Within MACE-MPA-0 (machine-learned potential), Ir3Rh2CoSr3Ge6 [F222] is found to have a volume of 19.5 Å3/atom.